First-principles data

- EtSH adsorbed on aminated monoclinic HfO2(001), with 3.8 bridging NH2 and 3.8 bridging OH per nm², coverage 0.95 per nm², intact: r2SCAN+rVV10 (remark: the surface is metastable, as it has a lower form) d_min(S_ads-Hf_surf) 2.98 Å, shortest H···S hydrogen-bond distance (surface N-H donor) 2.41 Å